An O atom (bonded to 1 Ga and 2 Zn; 3.41 Å from the defect) at interstitial H (charge +1; as a hydroxyl; nearest metals Ga at 2.5 Å, Ga at 2.7 Å, In at 2.8 Å, Ga at 3.3 Å and Ga at 3.9 Å) in low-density amorphous InGaZnO₄ (4.75 g/cm³) was studied in HSE06 on r2SCAN geometries (remark: such values missed their lab check; a learned potential made the glass; includes a lasting rearrangement of the glass), where its quadrupole coupling C_Q of ¹⁷O equals 4.62 MHz.